First-principles data

crystal; system; theory; remark; free energy of adsorption with harmonic vibrational contributions at 200 °C and 10 Pa [eV]; free energy of adsorption with harmonic vibrational contributions at 300 °C and 10 Pa [eV]; free energy of adsorption with harmonic vibrational contributions at 400 °C and 10 Pa [eV]
Si(CH3)3(OC(CH3)(CHC(CH3)(O))) adsorbed on the Cu(111) surface; -; optB88-vdW//rev-vdW-DF2; the same calculation in rev-vdW-DF2 missed its lab check on binding energies; 0.22; 0.51; 0.81
AlH2(dmap) adsorbed on Al-terminated θ-CuAl2(001); dmap: 1-dimethylamino-2-propoxide; RPBE//rev-vdW-DF2; the same calculation in rev-vdW-DF2 missed its lab check on binding energies; 0.33; 0.63; 0.92
Al(N(CH3)2)2F on Al-terminated Al3Ti(110); -; r²SCAN+rVV10//rev-vdW-DF2; the same calculation in rev-vdW-DF2 missed its lab check on binding energies; -1.50; -1.18; -0.87
acetylacetone (Hacac) adsorbed on the Rh(111) surface; Hacac: acetylacetone (enol); r²SCAN+rVV10//rev-vdW-DF2; "the same calculation in rev-vdW-DF2 missed its lab check on binding energies; the slab's lower magnetic state isn't used"; -0.56; -0.25; 0.06
tmeda adsorbed on Si-terminated CoSi2(111); tmeda: tetramethylethylenediamine; rev-vdW-DF2; this method missed its lab check on binding energies; -0.09; 0.21; 0.51
Ti(CH3)2Cp2 adsorbed on Si-terminated TiSi(210) (axes b < c < a); -; rev-vdW-DF2; this method missed its lab check on binding energies; 0.29; 0.56; 0.84
Si-terminated hexagonal MoSi2(10-11) with adsorbed NO; -; RPBE//rev-vdW-DF2; "the same calculation in rev-vdW-DF2 missed its lab check on binding energies; some starts fell apart, so it may be short-lived"; -0.28; -0.02; 0.24
Al(CH3CH(CH2)CH3)2(acetylacetonate) adsorbed on Al3Sc(111) with mixed Al–Sc termination; acac: acetylacetonate; r²SCAN+rVV10//rev-vdW-DF2; the same calculation in rev-vdW-DF2 missed its lab check on binding energies; -0.11; 0.23; 0.57
Al(CH3CH(CH2)CH3)Cl2 adsorbed on Al-terminated Al3Ta(110); -; RPBE//rev-vdW-DF2; the same calculation in rev-vdW-DF2 missed its lab check on binding energies; 0.45; 0.73; 1.01
AlCl(ads) on IrAl(110) with Al/Ir termination; -; RPBE//rev-vdW-DF2; the same calculation in rev-vdW-DF2 missed its lab check on binding energies; -1.78; -1.54; -1.31
SiBrCl3 adsorbate on TaSi2(10-12), Si-terminated; -; rev-vdW-DF2; this method missed its lab check on binding energies; 0.82; 1.06; 1.31
Si2H6 on Ni-terminated δ-Ni2Si(100), axes b < a < c; -; rev-vdW-DF2; this method missed its lab check on binding energies; -1.71; -1.43; -1.15
Al(CH3)3 adsorbate on RuAl(100), Al-terminated; -; r²SCAN+rVV10//rev-vdW-DF2; the same calculation in rev-vdW-DF2 missed its lab check on binding energies; -0.24; 0.05; 0.34
cyclo[CH2CH2CH2CH2CH2CH2]* on Ru(10-11); -; rev-vdW-DF2; this method missed its lab check on binding energies; 0.35; 0.58; 0.80
CH3CH2CH3 on the (111) surface of iridium; -; optB88-vdW//rev-vdW-DF2; the same calculation in rev-vdW-DF2 missed its lab check on binding energies; 0.59; 0.81; 1.03
MoO2Br adsorbate on Mo3Si(110), Si-terminated; -; RPBE//rev-vdW-DF2; the same calculation in rev-vdW-DF2 missed its lab check on binding energies; -1.34; -1.04; -0.74
SiCl3N(CH3)2 adsorbate on NbSi2(10-12), Si-terminated; -; r²SCAN+rVV10//rev-vdW-DF2; the same calculation in rev-vdW-DF2 missed its lab check on binding energies; 0.65; 0.92; 1.19
SiClF3 adsorbate on NiSi2(111), Si-terminated; -; r²SCAN+rVV10//rev-vdW-DF2; the same calculation in rev-vdW-DF2 missed its lab check on binding energies; 0.87; 1.09; 1.32
AlF3 on the (111) surface of molybdenum; -; r²SCAN+rVV10//rev-vdW-DF2; the same calculation in rev-vdW-DF2 missed its lab check on binding energies; -2.53; -2.27; -2.01
CO_ad on N-term. ε-TaN(10-11); -; rev-vdW-DF2; this method missed its lab check on binding energies; -0.72; -0.46; -0.21
H2 adspecies on the Si-terminated (011) surface of IrSi (cell axes b < a < c); -; optB88-vdW//rev-vdW-DF2; the same calculation in rev-vdW-DF2 missed its lab check on binding energies; 0.65; 0.79; 0.92
SiH3Cl/C54-TiSi2(111) (Si-terminated); -; optB88-vdW//rev-vdW-DF2; "the same calculation in rev-vdW-DF2 missed its lab check on binding energies; a pose with a barely broken bond is lower; some starts fell apart, so it may be short-lived"; 0.71; 0.92; 1.12
CH3 on the (111) surface of nickel; -; r²SCAN+rVV10//rev-vdW-DF2; the same calculation in rev-vdW-DF2 missed its lab check on binding energies; -0.94; -0.69; -0.45
AlClF2(ads) on RhAl(110) with Al/Rh termination; -; optB88-vdW//rev-vdW-DF2; "the same calculation in rev-vdW-DF2 missed its lab check on binding energies; some starts fell apart, so it may be short-lived"; -0.74; -0.48; -0.22